First-principles data

- Ag3GeP7 [#11], T/K = 600: r2SCAN frequency at which the normalised accumulated lattice thermal conductivity for 100 nm crystallites reaches 50% 40 cm-1, frequency at which the normalised accumulated lattice thermal conductivity for 100 nm crystallites reaches 90% 123 cm-1
- RhRuF6 [R-3], at 300 K: r2SCAN frequency at which the normalised accumulated lattice thermal conductivity for 100 nm crystallites reaches 50% 94 cm-1, frequency at which the normalised accumulated lattice thermal conductivity for 100 nm crystallites reaches 90% 189 cm-1
- CuCoAlSe4 [P4122], at 600 K: r2SCAN frequency at which the normalised accumulated lattice thermal conductivity for 100 nm crystallites reaches 50% 52 cm-1, frequency at which the normalised accumulated lattice thermal conductivity for 100 nm crystallites reaches 90% 112 cm-1
- Rb2Zr3OF12 [R-3m], at 300 K: r2SCAN frequency at which the normalised accumulated lattice thermal conductivity for 100 nm crystallites reaches 50% 68 cm-1, frequency at which the normalised accumulated lattice thermal conductivity for 100 nm crystallites reaches 90% 227 cm-1
- Sr2HoNbO6 [P21/c], at 600 K: r2SCAN frequency at which the normalised accumulated lattice thermal conductivity for 100 nm crystallites reaches 50% 64 cm-1, frequency at which the normalised accumulated lattice thermal conductivity for 100 nm crystallites reaches 90% 261 cm-1
- alpha-titanium nitride bromide, T/K = 300: r2SCAN+rVV10 frequency at which the normalised accumulated lattice thermal conductivity for 100 nm crystallites reaches 50% 111 cm-1, frequency at which the normalised accumulated lattice thermal conductivity for 100 nm crystallites reaches 90% 478 cm-1
- ZnCrN2 [Pna21], at 300 K: r2SCAN frequency at which the normalised accumulated lattice thermal conductivity for 100 nm crystallites reaches 50% 92 cm-1, frequency at which the normalised accumulated lattice thermal conductivity for 100 nm crystallites reaches 90% 218 cm-1
- DyCl3 [Cmcm], at 300 K: r2SCAN+rVV10 frequency at which the normalised accumulated lattice thermal conductivity for 100 nm crystallites reaches 50% 55 cm-1, frequency at which the normalised accumulated lattice thermal conductivity for 100 nm crystallites reaches 90% 145 cm-1
- sodalite-type Ga3Na4Ge3O12Cl, T/K = 300: r2SCAN frequency at which the normalised accumulated lattice thermal conductivity for 100 nm crystallites reaches 50% 50 cm-1, frequency at which the normalised accumulated lattice thermal conductivity for 100 nm crystallites reaches 90% 134 cm-1
- BaTa2O6 (barium metatantalate) [#162], T/K = 300: r2SCAN frequency at which the normalised accumulated lattice thermal conductivity for 100 nm crystallites reaches 50% 61 cm-1, frequency at which the normalised accumulated lattice thermal conductivity for 100 nm crystallites reaches 90% 233 cm-1
- BeZnTe2 [#122], T/K = 600: r2SCAN+rVV10 frequency at which the normalised accumulated lattice thermal conductivity for 100 nm crystallites reaches 50% 55 cm-1, frequency at which the normalised accumulated lattice thermal conductivity for 100 nm crystallites reaches 90% 115 cm-1
- ZrCuSiAs-type MnLaAsO, T/K = 600: r2SCAN frequency at which the normalised accumulated lattice thermal conductivity for 100 nm crystallites reaches 50% 76 cm-1, frequency at which the normalised accumulated lattice thermal conductivity for 100 nm crystallites reaches 90% 323 cm-1
- Be3K4O5 [#15], T/K = 300: r2SCAN frequency at which the normalised accumulated lattice thermal conductivity for 100 nm crystallites reaches 50% 289 cm-1, frequency at which the normalised accumulated lattice thermal conductivity for 100 nm crystallites reaches 90% 466 cm-1
- Mg2MnSbO6 [P1], at 600 K: r2SCAN+U frequency at which the normalised accumulated lattice thermal conductivity for 100 nm crystallites reaches 50% 103 cm-1, frequency at which the normalised accumulated lattice thermal conductivity for 100 nm crystallites reaches 90% 298 cm-1
- tetragonal triiron boride [#82], T/K = 600: r2SCAN frequency at which the normalised accumulated lattice thermal conductivity for 100 nm crystallites reaches 50% 97 cm-1, frequency at which the normalised accumulated lattice thermal conductivity for 100 nm crystallites reaches 90% 218 cm-1
- AgAlTe2 [Pmn21], at 300 K: r2SCAN+rVV10 frequency at which the normalised accumulated lattice thermal conductivity for 100 nm crystallites reaches 50% 50 cm-1, frequency at which the normalised accumulated lattice thermal conductivity for 100 nm crystallites reaches 90% 127 cm-1
- PrSF [#129], T/K = 300: r2SCAN frequency at which the normalised accumulated lattice thermal conductivity for 100 nm crystallites reaches 50% 83 cm-1, frequency at which the normalised accumulated lattice thermal conductivity for 100 nm crystallites reaches 90% 214 cm-1
- RuAlSrO6 [#149], T/K = 600: r2SCAN frequency at which the normalised accumulated lattice thermal conductivity for 100 nm crystallites reaches 50% 65 cm-1, frequency at which the normalised accumulated lattice thermal conductivity for 100 nm crystallites reaches 90% 294 cm-1
- wurtzite manganese monoselenide, T/K = 300: r2SCAN frequency at which the normalised accumulated lattice thermal conductivity for 100 nm crystallites reaches 50% 52 cm-1, frequency at which the normalised accumulated lattice thermal conductivity for 100 nm crystallites reaches 90% 114 cm-1
- GdNbO4 (gadolinium orthoniobate) [#13], T/K = 300: r2SCAN frequency at which the normalised accumulated lattice thermal conductivity for 100 nm crystallites reaches 50% 88 cm-1, frequency at which the normalised accumulated lattice thermal conductivity for 100 nm crystallites reaches 90% 347 cm-1
- BaMg2P2O8 [#148], T/K = 600: r2SCAN frequency at which the normalised accumulated lattice thermal conductivity for 100 nm crystallites reaches 50% 145 cm-1, frequency at which the normalised accumulated lattice thermal conductivity for 100 nm crystallites reaches 90% 464 cm-1
- HfOS (hafnium oxysulfide) [#198], T/K = 600: r2SCAN frequency at which the normalised accumulated lattice thermal conductivity for 100 nm crystallites reaches 50% 73 cm-1, frequency at which the normalised accumulated lattice thermal conductivity for 100 nm crystallites reaches 90% 171 cm-1
- NbCuK2S4 [#70], T/K = 300: r2SCAN+rVV10 frequency at which the normalised accumulated lattice thermal conductivity for 100 nm crystallites reaches 50% 48 cm-1, frequency at which the normalised accumulated lattice thermal conductivity for 100 nm crystallites reaches 90% 169 cm-1
- CuNd2RbS4 [#63], T/K = 600: r2SCAN frequency at which the normalised accumulated lattice thermal conductivity for 100 nm crystallites reaches 50% 45 cm-1, frequency at which the normalised accumulated lattice thermal conductivity for 100 nm crystallites reaches 90% 104 cm-1
- AlOF [Pnma], at 300 K: r2SCAN frequency at which the normalised accumulated lattice thermal conductivity for 100 nm crystallites reaches 50% 134 cm-1, frequency at which the normalised accumulated lattice thermal conductivity for 100 nm crystallites reaches 90% 443 cm-1
- Ba3Fe2PtO9 [P63mc], at 300 K: r2SCAN+U frequency at which the normalised accumulated lattice thermal conductivity for 100 nm crystallites reaches 50% 61 cm-1, frequency at which the normalised accumulated lattice thermal conductivity for 100 nm crystallites reaches 90% 194 cm-1
- ZnCu2SiTe2S2 [#42], T/K = 600: r2SCAN frequency at which the normalised accumulated lattice thermal conductivity for 100 nm crystallites reaches 50% 43 cm-1, frequency at which the normalised accumulated lattice thermal conductivity for 100 nm crystallites reaches 90% 72 cm-1
- Hg2Ge2AsP3 [C2], at 600 K: r2SCAN frequency at which the normalised accumulated lattice thermal conductivity for 100 nm crystallites reaches 50% 44 cm-1, frequency at which the normalised accumulated lattice thermal conductivity for 100 nm crystallites reaches 90% 132 cm-1
- PtCaTeO6 [#149], T/K = 600: r2SCAN frequency at which the normalised accumulated lattice thermal conductivity for 100 nm crystallites reaches 50% 103 cm-1, frequency at which the normalised accumulated lattice thermal conductivity for 100 nm crystallites reaches 90% 200 cm-1
- BaY2F8 (BYF) [#12], T/K = 300: r2SCAN frequency at which the normalised accumulated lattice thermal conductivity for 100 nm crystallites reaches 50% 76 cm-1, frequency at which the normalised accumulated lattice thermal conductivity for 100 nm crystallites reaches 90% 266 cm-1
- Rb4Mg3H10 [Cmce], at 300 K: r2SCAN frequency at which the normalised accumulated lattice thermal conductivity for 100 nm crystallites reaches 50% 42 cm-1, frequency at which the normalised accumulated lattice thermal conductivity for 100 nm crystallites reaches 90% 167 cm-1
- RhAlF6 [#148], T/K = 300: r2SCAN frequency at which the normalised accumulated lattice thermal conductivity for 100 nm crystallites reaches 50% 105 cm-1, frequency at which the normalised accumulated lattice thermal conductivity for 100 nm crystallites reaches 90% 275 cm-1